Computed values

1. wurtzite GaN (P63mc), Zn on Ga's site next to a vacancy of N, charge +1, spin 1/2, about Cs symmetry, nucleus: N with 4 Ga at 1.90 to 1.98 Å, 1.9 Å from the atom with the most spin, mean of 2 alike: r²SCAN on HSE06 geometries (remark: this charge is never the stable one; in a test radical the isotropic part was over 25% off the all-electron value) isotropic ¹⁴N hyperfine coupling a 6.96 MHz, axial ¹⁴N hyperfine coupling b (A∥ = a + 2b) 1.84 MHz